Simulation summary

We ran r2SCAN on a (001)-oriented Hf3Se2 surface [I4/mmm] and found that its surface formation energy is 0.08 J m-2.
We ran r2SCAN+rVV10 on a (10-1)-oriented Sr3Al3N5 surface [P-1] and found that its surface formation energy is 1.11 J m-2.
When a (11-20)-oriented V6MnGa surface [R-3m] is calculated with r2SCAN, the surface formation energy is 2.41 J m-2.
When a (31-1)-oriented Th4Ge3N2 surface [C2/m] is calculated with r2SCAN+rVV10, the surface formation energy is 1.12 J m-2.
When the (111) surface of La3U2O10 [C2/m] is calculated with r2SCAN (remark: may be polar), the surface formation energy is 0.62 J m-2.
When a (100)-oriented Sr3Ga2O6 surface [P21] is calculated with r2SCAN, the surface formation energy is 0.70 J m-2.
We ran r2SCAN on the (130) surface of LaSc2Se4 [Cmcm] and found that its surface formation energy is 0.53 J m-2.
We ran r2SCAN on a (0001)-oriented Ca2PdGe3 surface [P6/mmm] and found that its surface formation energy is 1.06 J m-2.
We ran PBEsol on a (001)-oriented NdZrSb surface [I4/mmm] and found that its surface formation energy is 0.82 J m-2.
When a (010)-oriented GdMoO4F surface [P21/c] is calculated with r2SCAN, the surface formation energy is 0.48 J m-2.
When a (112)-oriented LiCdInSe3 surface [Cm] is calculated with r2SCAN+rVV10, the surface formation energy is 0.55 J m-2.
We ran r2SCAN on the (10-12) surface of V2GaN [P63/mmc] and found that its surface formation energy is 2.02 J m-2.
We ran r2SCAN on a (11-20)-oriented ZnAl4As4Se surface [R3m] and found that its surface formation energy is 0.77 J m-2.
When a (11-23)-oriented Na2AgIn2 surface [R-3m] is calculated with r2SCAN, the surface formation energy is 0.36 J m-2.
When a (201)-oriented TlGa15Ge8S8 surface [C2] is calculated with r2SCAN, the surface formation energy is 0.69 J m-2.
We ran r2SCAN on a (10-10)-oriented TaRu3 surface [P63/mmc] and found that its surface formation energy is 2.51 J m-2.
We ran r2SCAN on a (211)-oriented strontium germanate surface [Pm-3m] and found that its surface formation energy is 0.98 J m-2.
When the (0001) surface of Ti2InN [P63/mmc] is calculated with LDA, the surface formation energy is 2.08 J m-2.
We ran r2SCAN on the (151) surface of Mn2CuAl3 [Cmmm] and found that its surface formation energy is 1.70 J m-2.
We ran r2SCAN+rVV10 on a (215)-oriented Sc4TaRu5 surface [P4/mmm] and found that its surface formation energy is 2.69 J m-2.
When a (010)-oriented Ag2Au2In surface [C2/c] is calculated with r2SCAN, the surface formation energy is 0.79 J m-2.
When the (1-13) face of Ag16Ge7O20(CO4) [P1] is calculated with r2SCAN (remark: may be polar), the surface formation energy is 0.64 J m-2.
When the (010) surface of BaP2 [P21/c] is calculated with r2SCAN, the surface formation energy is 0.49 J m-2.
When a (101)-oriented ZrSnS3 surface [Pnma] is calculated with r2SCAN+rVV10, the surface formation energy is 0.28 J m-2.